Computed values

amorphous SiO2 with 4.1 OH/nm², reaction O-H* + Mo(NtBu)2(NMe2)2 → O-Mo(NtBu)2(NMe2)* + HNMe2 (Mo(NtBu)2(NMe2)2 = bis(tert-butylimido)bis(dimethylamido)molybdenum) at a full inhibitor layer of acetic acid (bound by AcOH + OH* → C2H3O2* + H2O; 3.4 per nm²), 10 Pa gas pressure, 1.45 nm² cell by transition-state theory on HSE06-D3(BJ)//r²SCAN+rVV10 (remark: not checked against measurements; an unconfirmed saddle; one patch of a glass that a learned potential made; the slab has a lower form; with estimated vibrations) => Arrhenius activation energy for reaction from the adsorbed state (250 °C) 0.72 eV, log10 k_fwd (k_fwd in s⁻¹, adsorbed reactant) at 250 °C 4.5, lg of the reactive collision probability at the surface at 250 °C -10.6